When NbPt4S6Se4 in P3m1 (+0.8% uniaxial strain along [11-20]) is calculated with r²SCAN+rVV10, the density of states within about 0.4 eV of the Fermi level is 0.204 states/eV per atom, the energy relative to the unstrained cell is 0.554 meV/atom and the uniaxial stress, positive in tension is 1.101 GPa.

When TiCo2Ge in P42/mmc is calculated with r2SCAN meta-GGA, the density of states within about 0.4 eV of the Fermi level is 0.396 states/eV per atom, the spin polarisation near the Fermi level is 78.51 %, the largest spin moment on one atom is 1.190 μB and the energy relative to the Fm-3m order is 215.1 meV/atom.

When Ca3Cu3Ga6Sn2Si in C2 (at 9 GPa) is calculated with HSE06 hybrid DFT, the density of states within about 0.4 eV of the Fermi level is 0.169 states/eV per atom.

When Mn5Fe6Si in Immm is calculated with DFT (PBEsol), the density of states within about 0.4 eV of the Fermi level is 1.399 states/eV per atom, the spin polarisation near the Fermi level is 63.43 % and the largest spin moment on one atom is 1.805 μB.

We ran r²SCAN+rVV10 on Nb2Sn3S2Se8 in P3m1 and found that its density of states within about 0.4 eV of the Fermi level is 0.298 states/eV per atom.

When tetragonal Nb5Ge3 (biaxially strained by -0.5% in the (100) plane) is calculated with HSE06 hybrid DFT, the density of states within about 0.4 eV of the Fermi level is 0.343 states/eV per atom, the energy relative to the unstrained cell is 1.095 meV/atom and the mean in-plane stress, positive in tension is -2.143 GPa.

When MnPd3Ag4 in Immm (spins ferromagnetic) is calculated with MS1, the density of states within about 0.4 eV of the Fermi level is 0.322 states/eV per atom, the spin polarisation near the Fermi level is -11.49 % and the largest spin moment on one atom is 4.247 μB.

We ran r²SCAN+rVV10 on ordered Hf0.8Ti0.2SeTe in P3m1 and found that its density of states within about 0.4 eV of the Fermi level is 0.263 states/eV per atom.

When Ti10ON in P-1 (+2% [001] uniaxial strain) is calculated with TASK, the density of states within about 0.4 eV of the Fermi level is 0.687 states/eV per atom.

When Hf4CB in I41md is calculated with HSE06 hybrid DFT, the density of states within about 0.4 eV of the Fermi level is 0.477 states/eV per atom.

We ran HSE06 hybrid DFT on ScCoBC in Pmc21 and found that its density of states within about 0.4 eV of the Fermi level is 0.318 states/eV per atom.

When ordered TaW0.25Mo0.75 in Pmmm is calculated with DFT (PBEsol), the density of states within about 0.4 eV of the Fermi level is 0.745 states/eV per atom.

We ran HSE06 hybrid DFT on Lu3O8 in P-62m and found that its density of states within about 0.4 eV of the Fermi level is 0.415 states/eV per atom.

We ran optB88-vdW on WAg12 in Im-3 and found that its density of states within about 0.4 eV of the Fermi level is 0.527 states/eV per atom.

We ran DFT (PBEsol) on Ta3Nb4Ru6 in R-3m and found that its density of states within about 0.4 eV of the Fermi level is 1.008 states/eV per atom.

We ran r2SCAN meta-GGA on NiCo3Si8 in Cmmm (-0.8% biaxial strain in the (001) plane) and found that its density of states within about 0.4 eV of the Fermi level is 0.262 states/eV per atom, its energy relative to the unstrained cell is 1.799 meV/atom and its mean in-plane stress, positive in tension is -2.795 GPa.